First-principles data

- amorphous HfO₂ with 6.7 OH/nm², reaction [I]* + Hf(NMe2)4 → NMe2* + [I]Hf(NMe2)3 (Hf(NMe2)4 = tetrakis(dimethylamido)hafnium) at a full inhibitor layer of iodoethane (bound by EtI → C2H5* + I*; 1.7 per nm²), 1.19 nm² surface unit cell: HSE06-D3(BJ)//r2SCAN+rVV10 (remark: not checked against measurements; from a constrained structure, not a true saddle; one patch of a glass that a learned potential made; the constraint may raise the top) transition-state energy (relative to the separated reactants) -0.52 eV